Crystal & Symmetry & System & Method & Calculated E$_{gap}$ [eV] & measured \\
\hline
Li2NbSe2 & P-4m2 & P-4m2 order with 33% unlike pairs & MS2 & 0.00 & - \\
cubic BTO & - & - & GGA-PBE & 1.70 & band gap 3.41 eV (thermal gap from high-temperature equilibrium conductivity (above 600 C), conductivity minimum vs PO2) \\
CdI2-type tin diselenide & - & +0.5% axial strain in the [11$\bar{2}$0] direction & rSCAN & 0.59 & SnSe2 (P-3m1): band gap 1.0 eV (n-type) \\
VZrMo$_2$Se$_8$ & No. 164 & - & HSEsol & 0.00 & - \\
Zn$_5$MgO$_6$ & No. 157 & - & GW (G₀W₀@PBE) & 2.26 & - \\
Mo$_2$W$_2$Se$_3$Te$_5$ & No. 156 & - & HSE06@PBE & 0.98 & - \\
BScN$_2$ & No. 115 & - & GW (G₀W₀@PBE) & 1.75 & - \\
γ''-Ni$_3$Nb & - & - & DFT-LDA & 0.00 & - \\